Within r2SCAN meta-GGA, hcp Ru (11-23)[1-100] symmetric tilt grain boundary containing Si (replacing ruthenium 0.6 Å from the grain-boundary plane, one solute atom for every 0.83 nm²) (remark: this method missed its lab check) is found to have an E_seg relative to a substitutional site in bulk Ru (negative if bound) of -1.02 eV.